We ran HSE06 on interstitial C near the interface of nitrided SiO2 on the polar faces of 4H-SiC (5.9 Å into the 4H-SiC from interface 1, the Si face, (0001), of 4H-SiC against nitrided SiO2, bonded to 1 C + 2 Si at charge +2, bonded to 1 C + 3 Si at charge -2) (remark: one site in one model; its rebonding leaves an atom further out short of a bond; this method missed its lab check; includes rebonding) and found that its vertical transition level for charge 0 to -1 above the VBM of 4H-SiC is 3.27 eV, its E_relax after vertical transition (0 → -1) is 0.86 eV, its vertical transition level for charge -1 to 0 above the VBM of 4H-SiC is 1.14 eV, its E_relax after vertical transition (-1 → 0) is 1.28 eV and its configuration coordinate displacement ΔQ for the 0/-1 transition is 10.6 amu^½ Å.